First-principles data

DFT-r2SCAN gives tetragonal Lu1 Rh2 Sc1 Te2 (P-4m2) an electron effective mass of 0.10 electron masses.
DFT-PBEsol predicts that rhombohedral Au3 Bi2 K1 Rb2 (R-3m) has a calculated band gap of 0.9 eV.
DFT-r2SCAN gives rhombohedral Au1 V1 (R-3m) a density of 13.34 g/cm³, a mean distance to the nearest neighbour of 2.784 Å, a lattice constant a of 2.784 Å, a lattice constant c of 13.79 Å and a shortest distance from Au to another atom of 2.784 Å.
DFT-r2SCAN predicts that hexagonal As1 Lu2 Te1 (P6_3/mmc) has a bulk modulus of 79 GPa.
r2SCAN+SOC predicts that Ti5In3 (Cmmm) has a volume of 19 Å³ per atom.
Stillinger-Weber (force field) gives Hg5SSeTe3 (R3m) (+0.8% biaxial strain in the (0001) plane) an energy relative to the unstrained cell of 0.948 meV/atom and a mean in-plane stress, positive in tension of 0.617 GPa.
PET-OMat-S (machine-learned potential) predicts that CrIr2Te4 (C2/m) has a formation energy of -0.2 eV per atom.
Stillinger-Weber (force field) gives monoclinic Cd1 Se1 Te4 Zn4 (Cm) a lowest optical phonon at the zone centre (negative if imaginary) of 34.49 cm⁻¹.
DFT-PBEsol gives SrIr2SiGe (I4mm) a density of 10.58 g/cm³, a mean distance to the nearest neighbour of 2.560 Å, a lattice constant a of 4.138 Å, a lattice constant c of 10.50 Å and a mean distance from the Ir site to its 4 nearest neighbours of 2.426 Å.
DFT-r2SCAN predicts that tetragonal Ge4 Ir1 Ni4 Pd1 Si2 (I4mm) (+2.4% equibiaxial strain in (100)) has a density of states within about 0.4 eV of the Fermi level of 0.464 states/eV per atom, an energy relative to the unstrained cell of 11.69 meV/atom and a mean in-plane stress, positive in tension of 5.539 GPa.
HSE06+D3(BJ) predicts that orthorhombic carbon ditelluride (Ibam) (under 6 GPa pressure) has a density of states within about 0.4 eV of the Fermi level of 0.277 states/eV per atom.
DFT-r2SCAN predicts that monoclinic Cd2 Cs2 Cu2 S1 Se3 (Cm) (under uniaxial strain of +1.5% in the [100] direction) has a volume of 30 Å³ per atom.
DFT-r2SCAN predicts that hexagonal arsenic monosulfide (P6_3/mmc) (remark: doubtful: it includes the strain energy of another functional's geometry) has an energy relative to the C2/c structure of 557.4 meV/atom.
DFT-PBEsol gives rhombohedral Al2 Mg1 O6 Si1 (R-3) a hole mass (harmonic mean over directions) of 1.927 m_e, a shear modulus (Hill average) of 136.3 GPa, a Young's modulus (Hill average) of 332.8 GPa, an elastic constant C11 of 420.4 GPa and an elastic constant C12 of 115.0 GPa.
PET-MAD-S 1.6 (machine-learned potential) predicts that monoclinic Cu1 Zr1 (Cm) has a formation energy of -0.2 eV per atom.
PET-OMAD-S (machine-learned potential) gives InB4P4Sb (R3m) (remark: without LO-TO splitting) a highest zone-center phonon of 811 cm⁻¹.